DFT results

AuAg4In, (100) surface slab, slab thickness of about 13 Å, indexed in the ordered cell, Ag atoms nearest the surface replaced with Ni
functional: r²SCAN
electron work function: 4.64 eV

YAgZrS4 (Imma)
functional: r²SCAN
E_form: -1.70 eV atom⁻¹

NaCl-type ScAs(001) slab, 8.1-Å-thick slab
functional: SevenNet-l3i5 (machine-learned potential)
surface energy γ: 0.61 J/m^2

Y2ScAg (P4/mmm), (110) surface, 4.9 Å film
functional: HISS
remark: doubtful: it includes the strain energy of another functional's geometry
surface energy γ: 0.86 J/m^2

NiSe (R-3m)
functional: r2SCAN+D3(BJ)
lattice parameter a: 3.666 Å
lattice parameter c: 18.14 Å
mass per unit volume: 6.496 g/cm3
average nearest-neighbor distance: 2.299 Å
average layer-to-layer distance: 6.047 Å
lab value: NiSe (phase not stated): density = 7.2 g/cm³ (300 K)

YSc4(110) slab (I4/mmm), 7.0-Å-thick slab
functional: GGA-PBEsol
surface energy γ: 1.20 J/m^2

Ti4C3Sb (P6_3/mmc), phosphorus-for-carbon substitution (PC) (site 1 of 2), P doping level: 16.7%
functional: WC
N(E) within ~0.4 eV of E_F: 0.460 states/eV per atom

Pb2CuO2F2 (Fmmm)
functional: HSE
N(E) within ~0.4 eV of E_F: 0.096 states/eV per atom

Y2GaTe(11-20) slab (R-3m), 10.1-Å-thick slab
functional: HSE
N(E) within ~0.2 eV of E_F: 0.404 states/eV per atom

MgZn2O3(11-20) slab (P-3m1), 6.0-Å-thick slab
functional: GGA-PBEsol
conduction band minimum below the vacuum level: 4.31 eV

Ca2Pd2Ga(100) slab (C2/c), 4.8-Å-thick slab
functional: rev-vdW-DF2
remark: doubtful
N(E) within ~0.2 eV of E_F: 0.572 states/eV per atom

HfTiSnS6 (R3), 2D form, 1 ML
functional: rVV10
E_form: -1.06 eV atom⁻¹

In2HfCl2Br4(001) slab (C2/m), 11.9-Å-thick slab
functional: r2SCAN+SOC
remark: doubtful: it includes the strain energy of another functional's geometry
surface energy γ: 0.05 J/m^2

Cd3HgS3Se(010) slab (Cm), 4.2-Å-thick slab
functional: HSEsol
calculated minimum direct band gap: 2.932 eV

TaS2 (R-3m), sodium-for-tantalum substitution (NaTa), site fraction 1/8
functional: rev-vdW-DF2
N(E) within ~0.4 eV of E_F: 0.406 states/eV per atom

tetragonal TlS(100) slab (I4/mcm), 11.5-Å-thick slab
functional: HSE
calculated minimum direct band gap: 1.814 eV
lab value: TlS (TlS II, α-NaFeO2 type, R-3m): optical gap = 1.0 eV (298 K, high-pressure phase retained at ambient pressure, uncertainty 0.1 eV, optical absorption)

In5GaAs3Sb3 (P3m1), neutral indium vacancy (VIn) (site 1 of 5), pure-element reservoirs, 36-atom supercell
functional: SevenNet-l3i5 (machine-learned potential)
defect formation energy: 0.76 eV

Cs2CrF6 (Fm-3m), (110) surface, 6.3 Å film
functional: r2SCAN+rVV10
E_vac − E_VBM: 6.44 eV

RbVN2 (Fd-3m), phosphorus-for-nitrogen substitution (P(N)), site fraction 1/16
functional: GGA-PBEsol
remark: doubtful: the cell's symmetry or starting geometry may have kept it from a lower structure
substitutional energy: 1.63 eV

Fe2Al3 (I4/mmm), neutral antisite aluminum on the iron sublattice (AlFe), supercell size: 25 atoms, chemical potential limit: Fe-rich
functional: DFT-LDA
remark: doubtful: it includes the strain energy of another functional's geometry
defect formation energy: 1.75 eV

Zr4TiIn5 (P4/mmm), neutral zirconium vacancy (VZr) (site 2 of 2), pure-element reservoirs, 40-atom supercell
functional: PET-OMat-S (machine-learned potential)
defect formation energy: 1.24 eV

CoPtNiSi6 (P3m1), neutral platinum vacancy (VPt), pure-element reservoirs, 36-atom supercell
functional: MS-PBEl
defect formation energy: 3.17 eV

Nb2TiC3 (C2/m), neutral Ti-on-Nb antisite (site 2 of 3), 36-atom cell, from the pure elements
functional: HSE
remark: doubtful: it includes the strain energy of another functional's geometry
defect formation energy: -0.66 eV

HgGe2S2(11-20) slab (R-3m), 3.6-Å-thick slab
functional: SCAN+rVV10
conduction band minimum below the vacuum level: 4.76 eV